With transition-state theory on ωB97M-V//r2SCAN+rVV10, we obtain for the reaction [C6H5N]H* + ZnEt2 → [C6H5N]ZnEt* + C2H6 (ZnEt2 = diethylzinc) at a full inhibitor layer of aniline (bound by aniline + OH* → C6H6N* + H2O; 4.2 per nm²) on OH-terminated amorphous HfO<sub>2</sub> (6.7 OH nm⁻²) (10 Pa gas pressure, 1.19 nm² cell) (remark: not checked against measurements; one patch of a glass that a learned potential made; with estimated vibrations) a log k (base 10, k in s⁻¹) for the surface reaction from the adsorbed state at 250 °C of -6.3.